DFT results

According to PBE, the (111) surface of CaF2 (space group Fm-3m) (6.3 Å film) has an electron affinity χ of 1.50 eV.
At the r2SCAN level, a nanosheet of boron arsenide (space group P6<sub>3</sub>/mmc, no. 194) (2 layers) shows an electron affinity χ of 4.73 eV.
According to rev-vdW-DF2, a sheet of MoSeTe (space group C2/m) (1 layer) has an electron affinity χ of 4.07 eV.
At the PBEsol level, phosphorus at the sulfur position in a sheet of indium monosulfide (12.5% P) shows an electron affinity χ of 5.90 eV.
At the LDA level, a nanosheet of rhombohedral boron nitride (4 layers) (remark: doubtful) shows an electron affinity χ of 1.80 eV. In experiments on BN (cubic, F-43m), the electron affinity is -0.3 eV.
According to PBEsol, the ordered Sn<sub>0.25</sub>Si<sub>0.75</sub>C (11-20) surface (space group P3m1, no. 156) (8.0 Å film) has an electron affinity χ of 4.74 eV.
According to LDA, a nanosheet of GeBrI (space group P3m1, no. 156) (3 layers) (remark: doubtful) has an electron affinity χ of 3.85 eV.
According to r²SCAN+rVV10, a nanosheet of 1T-hafnium diselenide (space group P-3m1, no. 164) (4 layers) has an electron affinity χ of 5.12 eV.
At the HSE06@PBE level, the (0001) surface of low quartz (silicon dioxide) (9.1 Å film) shows an electron affinity χ of 4.11 eV. Experimentally, SiO2 (amorphous) has an electron affinity of 0.9 eV (298 K).
According to r²SCAN+D3(BJ), the hexagonal lanthanum(III) chloride (0001) surface (space group P6<sub>3</sub>/m, no. 176) (6.6 Å film) has an electron affinity χ of 3.32 eV.
At the PBE+D3(BJ) level, the Al<sub>3</sub>N<sub>2</sub>As (100) surface (space group Imm2, no. 44) (8.2 Å film) shows an electron affinity χ of 3.65 eV.
According to PBE, the (001) surface of rock-salt MgS (space group Fm-3m) (10.4 Å film) has an electron affinity χ of 2.67 eV.
At the vdW-DF-cx level, the (010) surface of TlGaAlP3 (space group Imm2) (8.0 Å film) shows an electron affinity χ of 4.17 eV.
According to HSE06@PBE, the Al<sub>3</sub>As<sub>2</sub>Sb (11-20) surface (space group P3m1, no. 156) (4.1 Å film) has an electron affinity χ of 3.42 eV.
According to vdW-DF-cx, a nanosheet of ordered GaTe<sub>0.25</sub>S<sub>0.75</sub> (remark: doubtful) has an electron affinity χ of 4.13 eV.
According to AM05, the Ca<sub>2</sub>PI (11-20) surface (space group R-3m, no. 166) (4.3 Å film) has an electron affinity χ of 1.44 eV.